{"compound": "GaInNi12MoV", "space_group": "I4mm, No. 107", "method": "GGA-PBEsol", "DOS near EF (about ±0.4 eV) [states/eV per atom]": 0.764, "alloy formation enthalpy from the I4/mmm parent compounds VMoNi12In2 and VMoNi12Ga2 [meV atom⁻¹]": 7.495}
{"compound": "Al2CuCr", "space_group": "P4/mmm, No. 123", "system": "Cr-site Ni, 1 in 8", "method": "DFT-LDA", "DOS near EF (about ±0.4 eV) [states/eV per atom]": 0.596, "near-EF spin polarization [%]": -2.05, "total spin magnetic moment of the cell [Bohr magnetons]": 8.161, "maximum spin magnetic moment on a single atom [Bohr magnetons]": 1.703}
{"compound": "SnRh2Y", "space_group": "P6_3/mmc, No. 194", "system": "neutral Sn-site vacancy, 32-atom cell", "method": "GGA-PBEsol", "DOS near EF (about ±0.4 eV) [states/eV per atom]": 0.766}
{"compound": "Ta2Si", "space_group": "I4/mcm", "system": "Zn substituting for Ta, 1 in 16", "method": "r²SCAN+SOC", "DOS near EF (about ±0.4 eV) [states/eV per atom]": 0.476}
{"compound": "Sn2Au3Sr", "space_group": "P-1, No. 2", "system": "neutral Sn-site vacancy (8-fold site), 24-atom cell", "method": "GGA-PBEsol", "DOS near EF (about ±0.4 eV) [states/eV per atom]": 0.360}
{"compound": "Al2VTi3C2", "space_group": "P-3m1, No. 164", "system": "C-site B (site 2 of 3), 8.33% B", "method": "HSEsol", "DOS near EF (about ±0.4 eV) [states/eV per atom]": 0.304}
{"compound": "Cu3AsSe4", "space_group": "Pmn21", "system": "neutral Se interstitial, 32-atom cell", "method": "GGA-PBEsol", "DOS near EF (about ±0.4 eV) [states/eV per atom]": 0.427}
{"compound": "C15 Laves phase V2Ta", "system": "vanadium-site Ru, 1 in 16", "method": "HISS", "DOS near EF (about ±0.4 eV) [states/eV per atom]": 0.725}
{"compound": "AgAu4Ni", "space_group": "P4/mmm, No. 123", "system": "neutral Au-site vacancy (next to 4 Ag and 8 Au), 24-atom cell", "method": "WC", "DOS near EF (about ±0.4 eV) [states/eV per atom]": 0.800}
{"compound": "Hf3Zr2S6Te4", "space_group": "Cm", "method": "rVV10", "DOS near EF (about ±0.4 eV) [states/eV per atom]": 0.241}
{"compound": "InZn2Ca2", "space_group": "P4/mbm, No. 127", "system": "In-site Pb, 1 in 6", "method": "optPBE-vdW", "DOS near EF (about ±0.4 eV) [states/eV per atom]": 0.604}
{"compound": "AlTi3C2", "space_group": "P6_3/mmc, No. 194", "method": "optB88-vdW", "DOS near EF (about ±0.4 eV) [states/eV per atom]": 0.336}
{"compound": "Ga2Pt2MgBa", "space_group": "C2/m, No. 12", "method": "GAM", "DOS near EF (about ±0.4 eV) [states/eV per atom]": 0.454}
{"compound": "AlNiHf4", "space_group": "P4/mcc, No. 124", "method": "mBEEF", "DOS near EF (about ±0.4 eV) [states/eV per atom]": 1.191}
{"compound": "Mg3Si2", "space_group": "P4/mbm, No. 127", "system": "Si-site Ge, 1 in 16", "method": "HSE", "DOS near EF (about ±0.4 eV) [states/eV per atom]": 0.245}
{"compound": "3R-NbSe2", "method": "HSE06+D3(BJ)", "DOS near EF (about ±0.4 eV) [states/eV per atom]": 0.600}
{"compound": "IrTa4C2", "space_group": "Cmcm, No. 63", "system": "neutral antisite Ta on the Ir sublattice, 42-atom cell", "method": "HSEsol", "DOS near EF (about ±0.4 eV) [states/eV per atom]": 0.368}
{"compound": "Zn6Au6Ca", "space_group": "C2/m, No. 12", "system": "neutral Au-site vacancy (site 1 of 3), 26-atom cell", "method": "DFT-LDA", "DOS near EF (about ±0.4 eV) [states/eV per atom]": 0.304}
{"compound": "AlCu2Ag", "space_group": "P4mm, No. 99", "system": "neutral antisite Ag on the Cu sublattice (8-fold site), 32-atom cell", "method": "BEEF-vdW", "DOS near EF (about ±0.4 eV) [states/eV per atom]": 0.259}
{"compound": "InTi2N", "space_group": "P6_3/mmc, No. 194", "system": "In-site Nb, 1 in 8", "method": "r²SCAN", "DOS near EF (about ±0.4 eV) [states/eV per atom]": 0.535}
{"compound": "Al5Au5Sr2", "space_group": "Pmmm, No. 47", "system": "Au-site Pd (next to 6 Al), 1 in 10", "method": "r²SCAN+SOC", "DOS near EF (about ±0.4 eV) [states/eV per atom]": 0.377}
{"compound": "Sn2LaBa3O9", "space_group": "P-3m1, No. 164", "system": "Sn-site In, 1 in 4", "method": "HSE", "DOS near EF (about ±0.4 eV) [states/eV per atom]": 0.484}
{"compound": "Ni4PdPt3", "space_group": "P4mm, No. 99", "system": "Ni-site Cu (site 2 of 4), 25% Cu", "method": "DFT-LDA", "DOS near EF (about ±0.4 eV) [states/eV per atom]": 1.337, "near-EF spin polarization [%]": -34.80, "total spin magnetic moment of the cell [Bohr magnetons]": 3.183, "maximum spin magnetic moment on a single atom [Bohr magnetons]": 0.756}
{"compound": "PdBaP", "space_group": "P2_13, No. 198", "system": "neutral P-site vacancy, 24-atom cell", "method": "r²SCAN", "DOS near EF (about ±0.4 eV) [states/eV per atom]": 0.438}
{"compound": "WV6Ge", "space_group": "Pm-3, No. 200", "system": "neutral antisite W on the vanadium sublattice, 32-atom cell", "method": "GGA-PBEsol", "DOS near EF (about ±0.4 eV) [states/eV per atom]": 0.899}
{"compound": "GaPtSi", "space_group": "F-43m, No. 216", "system": "Si-site Pb, 1 in 8", "method": "GGA-PBEsol", "DOS near EF (about ±0.4 eV) [states/eV per atom]": 0.308}
{"compound": "AgY2Ge2", "space_group": "P4/mbm, No. 127", "method": "HISS", "DOS near EF (about ±0.4 eV) [states/eV per atom]": 0.325}
{"compound": "Ag3Pt", "space_group": "Pm-3m, No. 221", "system": "Pt-site Co, 1 in 8", "method": "GGA-PBEsol", "DOS near EF (about ±0.4 eV) [states/eV per atom]": 0.432, "near-EF spin polarization [%]": -26.75, "total spin magnetic moment of the cell [Bohr magnetons]": 1.766, "maximum spin magnetic moment on a single atom [Bohr magnetons]": 1.863}
{"compound": "AlInScY", "space_group": "F-43m, No. 216", "method": "r²SCAN+D3(BJ)-ATM+SOC", "DOS near EF (about ±0.4 eV) [states/eV per atom]": 0.514}
{"compound": "Ti2CPb", "space_group": "C2/m, No. 12", "method": "HSE12s", "DOS near EF (about ±0.4 eV) [states/eV per atom]": 0.480, "VRH shear modulus G [GPa]": 58.61, "Young's modulus (Voigt–Reuss–Hill average) [GPa]": 153.1, "Poisson's ratio (Voigt–Reuss–Hill average)": 0.306, "aggregate compressional wave velocity VP [km s⁻¹]": 4.976, "shear sound speed (polycrystalline) [km s⁻¹]": 2.631}
{"compound": "Ti8CN4", "space_group": "R-3m, No. 166", "system": "neutral Ti-site vacancy (4-fold site), 26-atom cell", "method": "r²SCAN", "DOS near EF (about ±0.4 eV) [states/eV per atom]": 0.489}
{"compound": "YB", "space_group": "R-3m", "method": "r²SCAN+D3(BJ)-ATM", "DOS near EF (about ±0.4 eV) [states/eV per atom]": 0.698}